Simulation summary

| crystal | space group | case | theory | remark | result |
|---|---|---|---|---|---|
| a free-standing (10-10) film of 6 cation layers cut from wurtzite (P63mc) ZnO | - | 2×1 cell, with 2 H2O taken up on each face per 34 Å² cell | LDA on r2SCAN+rVV10 geometries | the same calculation in r2SCAN+rVV10 missed its lab check | specific surface energy (mean of both faces, relative to the crystal and free H2O at 0 K) -0.48 J m⁻²; binding energy per adsorbed H2O relative to the pristine film (negative for favorable binding) -1.697 eV |
| Ga1 N1 | P6_3mc | pure edge threading dislocation with b = 1/3⟨11-20⟩, Burgers vector 1/3⟨11-20⟩, line along [0001], glide plane (1-100), core structure: 5/7 ring, dipole array with cores 17 Å apart | dielectric-dependent r2SCAN hybrid on r2SCAN geometries | not checked against measurements | dislocation energy per unit length, including core and elastic contributions 2.411 eV/Å |
| β-phase Ga2O3 (C2/m) at a doping level of 3.2×10²¹ cm⁻³ (Sb substituting for 8.33% of the Ga atoms) | - | periodically repeated neutral dopants, site with 6 O neighbors and point symmetry m, r2SCAN lattice constants of the pristine host, no SOC | r2SCAN meta-GGA | not checked against measurements; the conduction band edge is ill-defined | shift with doping of the lowest-lying state of the split conduction band minimum (CBM) -1.384 eV; spectral weight of the lowest level of the split conduction band edge 55 %; energy of the second-lowest split conduction-band-edge level in the doped crystal relative to the undoped edge 1.006 eV; CB-edge spectral weight in the 2nd-lowest split level 41 % |
| AlH(EtCp) adsorbed on Al/Ni-terminated NiAl(110) | - | - | rev-vdW-DF2 | some starts fell apart, so it may be short-lived | minimum adsorbate–surface Al–Ni distance 2.44 Å; shortest Al-Al bond length at the adsorbate/surface interface 2.68 Å; minimum adsorbate–surface H–Al distance 1.71 Å; r_max(C–C), adsorbate-internal bonds 1.53 Å; longest Al-C bond length in the adsorbate 2.45 Å; length of the Al–H bond in the adsorbed state 1.85 Å |
| gas-phase reaction [Be(OH)2]2 → 2 Be(OH)2 | - | - | a collision-limit estimate on ωB97M(2)//PBE0-D3(BJ) | not checked against measurements | upper bound on log10(k∞/s⁻¹) at 200 °C -4.5; upper bound on log10(k∞/s⁻¹) at 300 °C -0.4; upper bound on log10(k∞/s⁻¹) at 400 °C 2.5 |
| Cd1 Pb3 Zr5 | P6_3/mcm | cell and coordinates from the r²SCAN meta-GGA | r2SCAN with spin–orbit coupling + Boltzmann transport with a constant mean free path | not checked against measurements | Δρ⊥/ρ0 (orbital, averaged over three axes, Bλ = 100 T·nm) 2.7 %; Δρ⊥/ρ0 (orbital, averaged over three axes, Bλ = 1000 T·nm) 76 %; longitudinal orbital magnetoresistance Δρ/ρ at Bℓ = 100 T nm, averaged over three axes 1.5 %; longitudinal orbital magnetoresistance Δρ/ρ at Bℓ = 1000 T nm, averaged over three axes 27 % |
| CH3NH* → CH3N* + H* on C49 TiSi2(021) (Si-terminated, a < c < b setting) | - | - | harmonic transition-state theory on RPBE//rev-vdW-DF2 | - | 200 °C forward rate constant, log10(k/s⁻¹) 1.5; 300 °C forward rate constant, log10(k/s⁻¹) 3.6; 400 °C forward rate constant, log10(k/s⁻¹) 5.0; log10 of the reverse rate constant in s⁻¹ at 300 °C, per site at unit coverages 4.2 |
| antipolar orthorhombic (Pbca) ZrO2 with Sr on 6.25% of the cation sites and compensating vacancies on 3.12% of the O sites, with the dopants filling adjacent cation planes in turn, normal to the polar phase's c axis | - | stress-free, Zr30Sr2O62 cell | r2SCAN+rVV10 | not checked against measurements | energy relative to the polar orthorhombic Pca2_1 phase -6.0 meV per formula unit |